r²SCAN on HSE06 geometries run on polar orthorhombic HfO2 [Pca21], H–Ti complex (H_i–Ti_Hf), charge +2, spin 1/2, about C1 symmetry, nucleus: Hf with 7 O at 2.03 to 2.23 Å, 3.17 Å from the atom with the most spin (remark: the electron may be partly the host's own) finished: net spin within the atom's Voronoi cell = -0.005 electrons